Simulation summary

Calculations on a gain peak (mostly the O-H stretch of hydrogen-bonded OH bonded to Si) in the infrared difference spectrum (after less before, reacting groups only, field normal to the surface, 20 cm-1 line width) of the step O-MoOCl3* + H2O → O-MoOCl2(OH)* + HCl (earlier: MoOCl4 binds at O-H and loses Cl as HCl) on OH-terminated α-cristobalite SiO2(101) with 4.9 single Si-OH groups per nm² (cell area 1.6 nm²) with r2SCAN+rVV10 (remark: such values missed their lab check in r2SCAN+rVV10; the product may have lower forms) yield a ν̃_harm of 3509 1/cm. With r2SCAN+rVV10, we obtain for the band of the twist of CH2 bonded to C and Ru (mixed with the rock of CH2 bonded to C and Ru; the higher in wavenumber of 2 such; one mode per cell) at the reacting site after the step Ru(dmbd)(CO)3 → Ru(dmbd)(CO)2* + CO* (dmbd = 2,3-dimethylbutadiene) on bare Mo(110) (1.1 nm² cell) (remark: such values missed their lab check in r2SCAN+rVV10; the product may have lower forms) a ν̃_harm of 796 1/cm and a harmonic freq. (deuterated, H → D) of 584 1/cm. With rev-vdW-DF2, we obtain for the band of the antisymmetric Ga-C stretch of CH3 bonded to Ga (one mode per cell) at the reacting site after the step Ga(CH3)3(g) → Ga(CH3)2* + CH3* (at two bonded surface atoms (bare Si and bare Si)) on otherwise H-covered Si(110) (1.3 nm² cell) (remark: the product may have lower forms) a ν̃_harm of 544 1/cm. With rev-vdW-DF2, we obtain for the band of the bend of OH bonded to two Al (mixed with the Si-O stretch of O bonded to two Al and Si; the 2nd highest in wavenumber of 3 such; one mode per cell) at the reacting site before the step O-SiMe3* + AlMe3 → O-AlMe2* + SiMe4 (earlier: SiMe3(NMe2) binds at O-H and loses NMe2 as HNMe2) on hydroxylated α-Al2O3(0001) with a bridging OH density of 15.3 nm⁻² (cell area 1.4 nm²) (remark: such values missed their lab check in r2SCAN+rVV10) a ν̃_harm of 876 1/cm. With DFT-PBEsol, we obtain for the band of the antisymmetric Zn-O stretch of O bonded to Hf and two Zn (one mode per cell) at the reacting site after the step O-H* + O-HfCl3* → (O)2HfCl2* + HCl (earlier: HfCl4 binds at O-H and loses Cl as HCl) on amorphous InGaZnO4 with 6.9 OH per nm² (1.2 nm² cell) (remark: such values missed their lab check in r2SCAN+rVV10; one small patch, and a learned potential made the glass; the product may have lower forms; less sure, as it couples to atoms that were held) a ν̃_harm of 419 1/cm. Calculations on an Al–Sr defect pair (AlLa–SrLa) in hexagonal lanthanum oxide (charge -1, C1 but nearly Cs symmetry, local vibrational mode: the 3rd highest of 4) with RPBE at r2SCAN's lattice (remark: its lab check passed, but had no case like this) yield a ν_harm of 641 1/cm. With rev-vdW-DF2, we obtain for the band of the Ge-Si stretch of Si bonded to three C and Ge (one mode per cell) at the reacting site after the step Ge-H* + SiMe3(NMe2) → Ge-SiMe3* + HNMe2 on hydrogen-terminated germanium (100)-(2×1) with one hydrogen atom at each end of every dimer (cell area 1.3 nm²) (remark: the product may have lower forms) a ν̃_harm of 327 1/cm. Calculations on the band of the C-H stretch of CH bonded to two C and two Ru (one mode per cell) at the reacting site before the step C5H5* → C5H4* + H* (earlier: Cp is adsorbed alone) on bare Ru(0001) (1.0 nm² cell) with DFT-PBEsol (remark: such values missed their lab check in r2SCAN+rVV10) yield a ν̃_harm of 3017 1/cm.